First-principles data

crystal, space group, method, remark, E_f [eV/atom]
Pt5Co2Sn, I4/mmm, HSE06, -, -0.5
Nb6C5S, P-31m, r2SCAN, -, -0.6
zinc blende SnGe, -, PBEsol, -, 0.0
Ti3S3Se2Te, P3m1, MACE-MPA-0 (machine-learned potential), doubtful: it includes the strain energy of another functional's geometry, -1.1
CFN, I4mm, RPA@r2SCAN, -, 0.0
TiP-type HfAs, P63/mmc, OFR2, -, -1.1
CaTaNbIr3, I4/mmm, PBEsol, -, -0.4
Au2Ag6Sb, Immm, PET-OMAD-S (machine-learned potential), -, 0.0
carbon tetraiodide, Fdd2, LDA, doubtful: it includes the strain energy of another functional's geometry, 0.2
Ba2CoSeO6, Fm-3m, PBEsol, -, -1.7
ZnSnSe3, R-3, PBEsol, -, -0.4
Cs2PbClI3, Immm, rSCAN, -, -1.6